Calculated properties

- acetylacetone (enol) adsorbed on amorphous SiO2 with 4.1 Si-CH3 per nm², coverage 0.69 per nm², intact: RPA@PBEsol//r2SCAN+rVV10 (remark: not checked against measurements; one small patch, and a learned potential made the glass; at best metastable, as a reacted form is lower in r2SCAN+rVV10) adsorption energy (negative if bound) -0.47 eV